crystal, symmetry, case, theory, remark, result
monoclinic In3Pt2Ga4, "C2/m, No. 12", fixed Mg3Pt2Ga4 cell, DFT (PBEsol), -, density of states within about 0.2 eV of the Fermi energy 0.421 states/eV per atom
Hf2Ti4AuSb, Pm, -, SG4, -, density of states within about 0.2 eV of the Fermi energy 0.748 states/eV per atom
Hf2SC MAX phase, -, -, DFT (r2SCAN), -, density of states within about 0.2 eV of the Fermi energy 0.163 states/eV per atom
rhombohedral V4Nb3, "R-3m, No. 166", fixed V4Mo3 cell, SG4, -, density of states within about 0.2 eV of the Fermi energy 1.545 states/eV per atom
orthorhombic Ru3PtAl4, "Pmmm, No. 47", -, r2SCAN-L, -, density of states within about 0.2 eV of the Fermi energy 0.515 states/eV per atom
cubic Na2HgF6, "Fm-3m, No. 225", -, DFT-LDA, -, density of states within about 0.2 eV of the Fermi energy 0.674 states/eV per atom
orthorhombic MoPt, "Pmma, No. 51", "uniaxial strain ∥ [100]: +1%, transverse dimensions constant", DFT-LDA, -, density of states within about 0.2 eV of the Fermi energy 0.767 states/eV per atom; average Fermi velocity 3.668 10⁵ m/s
L12 VRh3, -, ε_biax = +1.6% in the (111) plane, TPSS, -, density of states within about 0.2 eV of the Fermi energy 0.614 states/eV per atom; average Fermi velocity 4.704 10⁵ m/s; strain-induced change in total energy 12.49 meV/atom; mean in-plane stress (negative in compression) 9.196 GPa
tetragonal Fe6TlSn, "P4/mmm, No. 123", ferromagnetic, DFT (PBEsol), -, density of states within about 0.2 eV of the Fermi energy 0.914 states/eV per atom; spin polarization around the Fermi energy -45.42 %; highest spin magnetic moment among all atomic sites 2.557 Bohr magnetons
cubic RhTi7, "Fm-3m, No. 225", -, rMS-RPBEl, "doubtful: the average over energy may be far from the value at the Fermi level itself, and can even change the other way", density of states within about 0.2 eV of the Fermi energy 1.738 states/eV per atom
AuGeSb, F-43m, -, rev-vdW-DF2, -, density of states within about 0.2 eV of the Fermi energy 0.287 states/eV per atom; average Fermi velocity 7.734 10⁵ m/s
orthorhombic Sr4AgCu3, "Pmm2, No. 25", under uniaxial strain of +0.5% in the [100] direction, vdW-DF, -, density of states within about 0.2 eV of the Fermi energy 0.546 states/eV per atom